[HSE06] TiCr3 (#71) (remark: without LO-TO splitting): top zone-centre optical mode = 365 cm^-1
[PBEsol] TaNbTiSi6 (#3): electron-phonon resistivity at 300 K = 13.8 μΩ·cm
[PBEsol] LaZn4Pd (#216) (remark: without LO-TO splitting): top zone-centre optical mode = 241 cm^-1
[PET-OMAD-S+D3(BJ) (machine-learned potential)] KTlAgTaSe4 (#23): minimum optical phonon frequency ω_min at the Γ point (imaginary modes negative) = 18.25 cm^-1
[HISS+SOC] MgZn2Te3 (#115): calculated minimum direct energy gap = 2.502 eV
[HSE06] Mg3GaO (Pm-3m): K0 = 76 GPa
[LDA] Cd2Mg3ZnTe6 (#1): hole eff. mass (directional harmonic avg.) = 0.253 m_0
[r2SCAN] ordered Zn0.5Cd0.5S0.25Se0.5Te0.25 (#38): hole eff. mass (directional harmonic avg.) = 0.249 m_0, max. Γ phonon freq. (computed cell) = 253.2 cm^-1, ΔH_mix relative to Cd4SSe2Te (Amm2) and Zn4SSe2Te (Amm2) = 16.25 meV/atom
[HSEsol] Ag2In3 (#164): minimum optical phonon frequency ω_min at the Γ point (imaginary modes negative) = 54.39 cm^-1
[OFR2] B2 CaO: total energy with respect to the NaCl-type structure = 466.6 meV/atom
[r2SCAN] KHIBr (P63mc): calculated band gap = 4.69 eV
[rSCAN] LiBiTe2 (#166): calculated minimum direct energy gap = 1.412 eV
[PET-MAD-S 1.6 (machine-learned potential)] ordered K1.5Na0.5N2F (#8): minimum optical phonon frequency ω_min at the Γ point (imaginary modes negative) = 78.25 cm^-1
[vdW-DF-cx] CaAu2InS4 (#121): electronic density of states near the Fermi level (within about 0.2 eV) = 0.129 states/eV per atom
[PBEsol] Y2RhAuAl4 (#38): average volume per atom = 18.8 Å³/atom
[r2SCAN] Fr2MoCuI6 (Fm-3m), at 1.5 GPa (remark: not the ground state): net magnetization = 0.30 μ_B/atom
[OFR2] CaCu3B (#187) (remark: doubtful: it includes the strain energy of another functional's geometry): ΔEf = 0.14 eV atom⁻¹
[SevenNet-l3i5 (machine-learned potential)] Ta4W3 (#191): minimum optical phonon frequency ω_min at the Γ point (imaginary modes negative) = 71.50 cm^-1
[PET-OMAD-S (machine-learned potential)] ordered GeS0.2Se0.6Te0.2 (#160): Voigt–Reuss–Hill shear modulus = 25.36 GPa, VRH Young's modulus = 63.69 GPa, elastic constant C11 = 98.65 GPa, elastic constant C12 = 28.47 GPa, elastic constant C13 = 31.69 GPa, elastic constant C33 = 42.65 GPa
[PBEsol] KTl2InBr4 (#10), biaxially strained by -2.4% in the (100) plane: minimum optical phonon frequency ω_min at the Γ point (imaginary modes negative) = 14.97 cm^-1, direction-averaged optical dielectric constant = 4.974, zero-frequency electronic refractive index (directional average) = 2.230
[PET-OMAD-S (machine-learned potential)] ordered PbMgS1.5Se0.5 (#166): K0 = 62 GPa
[PBEsol] LaCoNiP2 (I-4m2), +2% biaxial strain in the (001) plane: electronic density of states near the Fermi level (within about 0.2 eV) = 0.932 states/eV per atom, spin polarization near the Fermi level = -30.09 %, largest on-site spin moment = 0.531 μB, total energy per atom referenced to zero strain = 2.647 meV/atom, half-trace of the in-plane stress tensor (compression negative) = 1.257 GPa
[PBEsol] Mg5TaO6 (#12) (remark: doubtful: a missing or small moment may come from starting with too little spin, or none): calculated band gap = 0.00 eV
[PET-OMat-S (machine-learned potential)] Fe3PtCo2 (Cmmm): ΔEf = -0.05 eV atom⁻¹